When the Be_{i}–Mn_{Ga} complex in wurtzite gallium nitride in P63mc, #186 (charge +2, spin 2, about Cs symmetry, nucleus: N with 1 Mn at 1.93 Å and 3 Ga at 1.97 to 1.98 Å, 1.93 Å from the atom with the most spin) is calculated with DD-PBE0 on HSE06 geometries, the a_iso(¹⁴N) is -3.05 MHz, the nitrogen-14 anisotropic hyperfine parameter (A∥ − a)/2 is -1.65 MHz, the quadrupolar coupling constant C_Q for nitrogen-14 is 1.07 MHz and the atomic spin population (Voronoi partitioning) is -0.071 electrons. We ran PBEsol on HSE06 geometries on the N_{O}–F_{O} complex in ordered Hf0.5Zr0.5O2 in Pc, #7 (polar orthorhombic phase, Hf and Zr in alternate (001) planes, charge -1, spin 1/2, on the O site with 1 Hf and 2 Zr at a mean 2.11 Å and the O site with 2 Hf and 2 Zr at a mean 2.19 Å, about C1 symmetry, nucleus: N with 2 Zr at 2.09 to 2.21 Å and 2 Hf at 2.11 to 2.17 Å, part of the defect, 4.65 Å from the atom with the most spin) and found that its a_iso(¹⁴N) is -0.04 MHz, its nitrogen-14 anisotropic hyperfine parameter (A∥ − a)/2 is 0.03 MHz, its quadrupolar coupling constant C_Q for nitrogen-14 is 0.64 MHz and its atomic spin population (Voronoi partitioning) is 0.000 electrons. We ran DD-PBE0 on HSE06 geometries on the O_{N}–Al_{Si} complex in sinoite (disilicon dinitride oxide) (charge -1, spin 1/2, about C1 symmetry, nucleus: N with 3 Si at 1.72 to 1.75 Å, 1.75 Å from the atom with the most spin) (remark: this charge is never the stable one) and found that its a_iso(¹⁴N) is 27.1 MHz, its nitrogen-14 anisotropic hyperfine parameter (A∥ − a)/2 is 2.88 MHz, its quadrupolar coupling constant C_Q for nitrogen-14 is -2.23 MHz and its atomic spin population (Voronoi partitioning) is 0.062 electrons. When the Vac_{N}–S_{N} complex in wurtzite aluminum nitride in P63mc, #186 (charge -1, spin 1/2, about C1 symmetry, nucleus: N with 4 Al at 1.86 to 1.97 Å, 4.7 Å from the atom with the most spin) is calculated with PBEsol on HSE06 geometries, the a_iso(¹⁴N) is 22.4 MHz, the nitrogen-14 anisotropic hyperfine parameter (A∥ − a)/2 is 1.72 MHz, the quadrupolar coupling constant C_Q for nitrogen-14 is -0.42 MHz and the atomic spin population (Voronoi partitioning) is 0.043 electrons. When the Mg_{B}–Mg_{B} complex in hexagonal boron nitride (at the measured lattice, charge -1, spin 1/2, about C1 symmetry, nucleus: N with 3 B at 1.41 to 1.48 Å, 2.42 Å from the atom with the most spin) is calculated with PBEsol on HSE06 geometries (remark: this charge is never the stable one), the a_iso(¹⁴N) is 5.01 MHz, the nitrogen-14 anisotropic hyperfine parameter (A∥ − a)/2 is 1.64 MHz, the quadrupolar coupling constant C_Q for nitrogen-14 is 0.55 MHz and the atomic spin population (Voronoi partitioning) is 0.023 electrons.